First-principles data

* monoclinic HfO2 in #14, lanthanum at the hafnium position adjacent to the copper interstitial, charge -1, spin 1/2, about C1 symmetry, nucleus: Hf with 7 O at 2.08 to 2.25 Å and 1 Cu at 2.59 Å, 2.59 Å from the atom with the most spin: r²SCAN on HSE06 geometries (remark: this charge is never the stable one) local spin population from Voronoi analysis 0.120 electrons
* (V_O + H) complex near the SiO2/4H-SiC interface, polar faces, 3.1 Å into the amorphous SiO2 from interface 1, the Si face, (0001), of 4H-SiC against SiO2: HSE (remark: one site in one model; not checked against measurements) reaction energy of defect passivation against molecular H2, with the Fermi level half the band gap above the 4H-SiC valence band edge (positive if endothermic, negative if exothermic) -0.45 eV